Q: What does DFT (PBEsol) give for Y4AsSb2Se (Cmmm)?
A: The mean atomic volume is 26 Å³/atom.

Q: What does rev-vdW-DF2 give for Hf2Ta2Se7Te (Pm)?
A: The E_f is -1.0 eV/atom.

Task: estimate the HSE06 hybrid DFT result for hexagonal strontium nickelate (P63/mmc) (-3% [1-100] uniaxial strain).
Answer: computed E_gap 3.1 eV

Q: What does vdW-DF2 give for Fe2Co7Pt3 (Cm) (-3% biaxial strain in the (001) plane)?
A: The near-Fermi-level density of states (DOS, window half-width ≈ 0.4 eV) is 1.008 states/eV per atom, the spin polarization ratio near the Fermi energy is -49.93 % and the largest local magnetic moment (spin contribution) is 2.643 μ_B.

Task: estimate the r2SCAN meta-GGA result for the lanthanum palladium germanide La3Pd2Ge4 (C2/m) (+0.5% [010] uniaxial strain).
Answer: computed E_gap 0.0 eV

Q: What does HSE06 hybrid DFT give for Sc3As2Bi (P63/mmc)?
A: The near-Fermi-level density of states (DOS, window half-width ≈ 0.4 eV) is 0.228 states/eV per atom.

Task: estimate the HSE06 hybrid DFT result for Na5HF4 (C2/m) (-0.5% isotropic strain within the (010) plane).
Answer: a 10.90 Å, b 3.312 Å, cell parameter along the c axis 8.048 Å, ρ 2.522 g cm⁻³, mean nearest-neighbor separation 2.313 Å and shortest Na–neighbor distance in the first coordination shell 2.305 Å

Q: What does r2SCAN meta-GGA give for Sr2Y2O2S3 (C2/m)?
A: The d_avg (Y site to first-shell neighbours) is 2.063 Å.

Task: estimate the r2SCAN+rVV10 result for Pt2NbSe4Te2 (Cm) (+1% [010] uniaxial strain).
Answer: near-Fermi-level density of states (DOS, window half-width ≈ 0.2 eV) 0.469 states/eV per atom, elastic strain energy 0.716 meV per atom and uniaxial normal stress (compression negative) 0.956 GPa

Task: estimate the r2SCAN meta-GGA result for the uranium ruthenium antimonide URuSb2 (P4/nmm) (remark: doubtful; without LO-TO splitting).
Answer: maximum zone-center phonon frequency (no LO-TO splitting) 219 cm⁻¹

Task: estimate the SCAN result for Hf2N2Se (P63/mmc).
Answer: computed E_gap 0.9 eV

Q: What does r2SCAN meta-GGA give for TiTa2Nb6 (P-31m) (on the lattice of TiTa2Mo6)?
A: The mean nearest-neighbor separation is 2.712 Å and the mean Nb-site bond distance (CN = 14) is 2.947 Å.

Q: What does GW (G0W0 from PBE) give for the calcium zirconium lead oxide CaZrPb2O6 (P4mm) (constrained to the CaTiPb2O6 lattice)?
A: The computed E_gap is 1.9 eV.

Task: estimate the DFT-LDA result for the Nb-Mn-Ir-Al compound NbMnIrAl (F-43m).
Answer: E_f -0.5 eV/atom

Task: estimate the PET-MAD-S 1.6 (machine-learned potential) result for the rubidium chloride RbCl2 (I4/mmm) (+1.5% isotropic strain within the (110) plane).
Answer: elastic strain energy 1.479 meV per atom and half-trace of the in-plane stress tensor (compression negative) 0.421 GPa

Task: estimate the MACE-MPA-0 (machine-learned potential) result for the Ni-Mn compound Ni5Mn3 (I4/mmm).
Answer: mean atomic volume 12 Å³/atom

Q: What does r2SCAN meta-GGA give for Pt2PdNi4 (C2/m) (spins ferromagnetic) (remark: doubtful: it includes the strain energy of another functional's geometry)?
A: The E_f is 0.0 eV/atom.

Task: estimate the SOGGA result for C15 Pt2Pu.
Answer: near-Fermi-level density of states (DOS, window half-width ≈ 0.2 eV) 2.557 states/eV per atom, spin polarization ratio near the Fermi energy 88.04 %, polycrystalline shear modulus in the Voigt-Reuss-Hill approximation 96.68 GPa, aggregate Young's modulus Y (VRH) 249.8 GPa, single-crystal elastic constant C11 307.9 GPa and single-crystal elastic constant C12 146.3 GPa

Task: estimate the EAM (force field) result for Ti2Cu3 (P4/nmm) (+1.2% biaxial strain in the (001) plane) (remark: doubtful: it relaxed to a cell whose proportions differ from the given one's by over 8%).
Answer: elastic strain energy 0.802 meV per atom and half-trace of the in-plane stress tensor (compression negative) 0.823 GPa

Task: estimate the PBEsol+DMFT result for CrCu3 (Pm-3m) (remark: not the ground state).
Answer: long-time d-shell moment in the paramagnet (maximum over sites) 4.205 μ_B and maximum short-time (τ = 0) d-shell moment 4.304 μ_B

Task: estimate the MACE-MPA-0 (machine-learned potential) result for the Ti-Hf-In compound TiHfIn (P4/nmm).
Answer: lowest zone-center optical phonon frequency (negative if imaginary) 70.55 cm⁻¹

Task: estimate the HSE12s result for the Fe-Pt compound Fe7Pt (I4/mmm).
Answer: near-Fermi-level density of states (DOS, window half-width ≈ 0.2 eV) 0.327 states/eV per atom, spin polarization ratio near the Fermi energy -30.38 % and largest local magnetic moment (spin contribution) 3.366 μ_B

Q: What does HSE06 hybrid DFT give for the Mo-Ni-Ag-Al compound MoNiAg2Al6 (Amm2)?
A: The mean atomic volume is 15 Å³/atom.

Q: What does HSE06 hybrid DFT give for the silver cadmium aluminum sulfide AgCd2AlS4 (Ama2)?
A: The computed E_gap is 2.0 eV.